Computed values

Crystal & Space group & Case & experiment & Functional & Remark & E_surf [J/m²] \\
\hline
TiNbGe4 & F222 & (110) surface, 6.6 Å film & - & SevenNet-0 (machine-learned potential) & - & 1.01 \\
TaAsP & C2/m & (010) surface, 5.0 Å film & - & MACE-MPA-0 (machine-learned potential) & - & 1.62 \\
orthorhombic FeCoNi intermetallic & Imm2, No. 44 & (010)-oriented surface, film thickness 3.5 Å & - & LDA & - & 3.07 \\
NiAs-type magnesium telluride & - & (101̄0)-oriented surface, film thickness 14.5 Å & - & SevenNet-l3i5 (machine-learned potential) & - & 0.29 \\
orthorhombic ordered TaW₁.₅Mo₀.₅ & Cmm2, No. 35 & (010)-oriented surface, film thickness 9.1 Å & - & GGA-PBEsol & - & 3.13 \\
trigonal nickel germanide Ni₂Ge₃ & P3̄m1, No. 164 & (101̄0)-oriented surface, film thickness 3.5 Å & - & SevenNet-l3i5 (machine-learned potential) & - & 0.97 \\
orthorhombic PdSn₄ intermetallic & Ccce, No. 68 & (001)-oriented surface, film thickness 12.8 Å & - & r²SCAN & doubtful: it includes the strain energy of another functional's geometry & 0.67 \\
Co2GeSi & P21 & (100) surface, 13.4 Å film & - & LDA & doubtful: it includes the strain energy of another functional's geometry & 1.91 \\
orthorhombic ordered Sn₀.₅Ge₀.₅O₂ & Pmn2₁, No. 31 & (100)-oriented surface, film thickness 7.7 Å & - & GGA-PBEsol & - & 1.89 \\
Zr2CN & R-3m & (11-20) surface, 4.9 Å film & - & PET-OMAD-S (machine-learned potential) & - & 3.35 \\
β′-AuZn & - & (110)-oriented surface, film thickness 11.2 Å & - & r²SCAN & doubtful: it includes the strain energy of another functional's geometry & 0.94 \\
rhombohedral silicon carbide & R3̄m, No. 166 & (112̄0)-oriented surface, film thickness 4.6 Å & SiC (phase not stated): mean surface energy = 2.8 J/m² (ceramic) & LDA & doubtful: it includes the strain energy of another functional's geometry & 2.50 \\
L21 Co₂FeAl & - & (110)-oriented surface, film thickness 8.0 Å & - & EAM (force field) & - & 1.65 \\
orthorhombic LiGe₂N₃ & Cmc2₁, No. 36 & (110)-oriented surface, film thickness 4.8 Å & - & r²SCAN & - & 1.52 \\
MgZnO2 & Cmmm & (010) surface, 11.7 Å film & - & rigid-ion Morse (force field) & - & 2.92 \\
Zn2PI & P3m1 & (11-20) surface, 8.1 Å film & - & PET-OMat-S (machine-learned potential) & - & 0.21 \\
tetragonal Si₂CGe & P4̄m2, No. 115 & (100)-oriented surface, film thickness 8.7 Å & - & GGA-PBEsol & - & 0.94 \\
wurtzite boron nitride & - & (101̄0)-oriented surface, film thickness 11.0 Å & - & PET-OMat-S (machine-learned potential) & - & 2.04 \\
monoclinic sodium antimonite & C2/c, No. 15 & (001)-oriented surface, film thickness 8.7 Å & - & r²SCAN & - & 0.46 \\
orthorhombic Al₃PSb₂ & Imm2, No. 44 & (100)-oriented surface, film thickness 6.3 Å & - & PET-OMAD-S+D3(BJ) (machine-learned potential) & - & 0.95 \\
tetragonal Cd₃SSe₂ & I4̄m2, No. 119 & (100)-oriented surface, film thickness 4.3 Å & - & GGA-PBE & - & 0.24 \\
ilmenite-type nickel(II) titanate & - & (0001)-oriented surface, film thickness 9.0 Å & - & LDA & doubtful: it includes the strain energy of another functional's geometry & 1.30 \\
trigonal barium calcium gallium phosphide BaCaGa₄P₄ & P3̄m1, No. 164 & (112̄0)-oriented surface, film thickness 7.9 Å & - & PET-MAD-S 1.6 (machine-learned potential) & - & 0.79 \\
NbS2 & I41/amd & (001) surface, 7.2 Å film & - & RPBE & doubtful: it includes the strain energy of another functional's geometry & 0.20 \\